Computed values

When Nb₂TaC₃ (001) (space group Immm) (14.3 Å thick layer) is calculated with PBE, the average nearest-neighbor distance is 2.188 Å, the z_max − z_min of the slab's atomic positions is 12.66 Å and the minimum nearest-neighbour distance is 2.095 Å. When SnSi₂ (110) (space group I4₁/amd) (5.2 Å thick layer) is calculated with LDA, the average nearest-neighbor distance is 2.436 Å, the z_max − z_min of the slab's atomic positions is 3.316 Å and the minimum nearest-neighbour distance is 2.318 Å. We ran PBE on Sn₂HgAu₉ (100) (space group C2) (8.8 Å thick layer) and found that its average nearest-neighbor distance is 2.803 Å, its z_max − z_min of the slab's atomic positions is 8.084 Å and its minimum nearest-neighbour distance is 2.727 Å. We ran PBEsol on NiCoFe₂ (110) (space group P4/mmm) (6.1 Å thick layer) (remark: doubtful: the cell's symmetry or starting geometry may have kept it from a lower structure) and found that its average nearest-neighbor distance is 2.376 Å, its z_max − z_min of the slab's atomic positions is 4.137 Å and its minimum nearest-neighbour distance is 2.321 Å. We ran PBEsol on HgMgSeTe (112̄0) (space group R3m) (8.9 Å thick layer) and found that its average nearest-neighbor distance is 2.642 Å, its z_max − z_min of the slab's atomic positions is 7.704 Å and its minimum nearest-neighbour distance is 2.532 Å. When a free-standing 2D crystal of ZrS₂ (zirconium disulphide) (space group P6₃/mmc) (1L) is calculated with PBE+D3(BJ), the average nearest-neighbor distance is 2.578 Å, the geometric thickness (center to center of the outermost atoms) is 3.150 Å and the unit-cell parameter a is 3.535 Å. When AlZr₂N MAX phase (101̄0) (8.4 Å thick layer) is calculated with PBEsol, the average nearest-neighbor distance is 2.354 Å, the z_max − z_min of the slab's atomic positions is 7.015 Å and the minimum nearest-neighbour distance is 2.181 Å. When the (001) surface of B20 MnSi (space group P213) (9.0 Å film) is calculated with PBEsol, the average nearest-neighbor distance is 2.318 Å, the z_max − z_min of the slab's atomic positions is 7.554 Å and the minimum nearest-neighbour distance is 2.280 Å. When ordered CoGa₀.₅Al₀.₅ (110) (space group P4/mmm) (4.0 Å thick layer) is calculated with PBEsol, the average nearest-neighbor distance is 2.447 Å, the z_max − z_min of the slab's atomic positions is 2.431 Å and the minimum nearest-neighbour distance is 2.441 Å. When the (110) surface of rock-salt ZrN (space group Fm-3m) (6.4 Å film) is calculated with PBEsol, the average nearest-neighbor distance is 2.167 Å, the z_max − z_min of the slab's atomic positions is 4.668 Å and the minimum nearest-neighbour distance is 2.146 Å. We ran PBEsol on the (100) surface of HfO2 (space group Pca21) (10.4 Å film) and found that its average nearest-neighbor distance is 1.994 Å, its z_max − z_min of the slab's atomic positions is 10.11 Å and its minimum nearest-neighbour distance is 1.953 Å. We ran PBE on AlGaIn₂N₄ (112̄0) (space group P3m1) (8.4 Å thick layer) and found that its average nearest-neighbor distance is 1.954 Å, its z_max − z_min of the slab's atomic positions is 7.148 Å and its minimum nearest-neighbour distance is 1.814 Å. When the (11-20) surface of YAlN2 (space group P3m1) (8.6 Å film) is calculated with PBEsol, the average nearest-neighbor distance is 1.980 Å, the z_max − z_min of the slab's atomic positions is 7.625 Å and the minimum nearest-neighbour distance is 1.797 Å. We ran PBE+D3(BJ) on a free-standing 2D crystal of TiSSe (space group P3m1) (5 monolayers) and found that its average nearest-neighbor distance is 2.450 Å, its geometric thickness (center to center of the outermost atoms) is 26.05 Å and its average layer-to-layer distance is 5.763 Å. When ordered NaBr₀.₅Cl₀.₅ (110) (space group P4/mmm) (11.5 Å thick layer) is calculated with PBEsol, the average nearest-neighbor distance is 2.830 Å, the z_max − z_min of the slab's atomic positions is 9.014 Å and the minimum nearest-neighbour distance is 2.744 Å. We ran PBEsol on the (001) surface of rock-salt ScSe (space group Fm-3m) (5.4 Å film) and found that its average nearest-neighbor distance is 2.684 Å, its z_max − z_min of the slab's atomic positions is 3.285 Å and its minimum nearest-neighbour distance is 2.684 Å.